First-principles data

Formula	Symmetry	Method	Real part of the relative permittivity at 633 nm	Imaginary part of the relative permittivity at 633 nm
ErIrSn	#189	r²SCAN	6.5	12
BaYSe2	R-3m	r²SCAN+rVV10	0.48	0.85